- Sn₂SeS₃ (P3̄m1), 2D sheet, layer count 1: PBE0@PBE calculated VBM–CBM gap 2.7 eV